First-principles data

Calculations on Fm-3m TiN(100) on Fm-3m AgCl(100) with r2SCAN+rVV10 yield a shortest distance across the interface of 2.53 Å and a potential step due to the interface dipole of -1.81 eV.

With r2SCAN+rVV10, we obtain for the hexagonal SrAg5(0001)/hexagonal NiSb(0001) interface, fit 4 a shortest distance across the interface of 2.49 Å and a Φ(SrAg5) − Φ(NiSb) of -0.364 eV.

Calculations on the cubic MgAg(110)/tetragonal BaSrTi2O6(100) [perovskite (110)] interface with r2SCAN+rVV10 yield a shortest distance across the interface of 1.92 Å and a potential step due to the interface dipole of 0.338 eV.

Calculations on the face-centered cubic Al(111)/rhombohedral ZnCO3(10-14) interface with r2SCAN+rVV10 yield a shortest distance across the interface of 1.95 Å and a potential step due to the interface dipole of -0.216 eV.

Calculations on the trigonal PtSe2(0001)/cubic BAs(110) interface with r2SCAN+rVV10 yield a shortest distance across the interface of 2.14 Å and a potential step due to the interface dipole of -0.000671 eV.

With r2SCAN+rVV10, we obtain for P63/mmc Cd(0001) on P42/mnm ZnSb2O6(101) a shortest distance across the interface of 2.15 Å and a potential step due to the interface dipole of -1.93 eV.

With r2SCAN+rVV10, we obtain for the hexagonal C(0001)/cubic antiperovskite K3OI(100) interface a shortest distance across the interface of 3.13 Å and a potential step due to the interface dipole of 2.07 eV.

With r2SCAN+rVV10, we obtain for the tetragonal SrWO4(001)/tetragonal Si3Ge(110) [diamond structure (100)] interface a shortest distance across the interface of 1.73 Å and a potential step due to the interface dipole of -1.67 eV.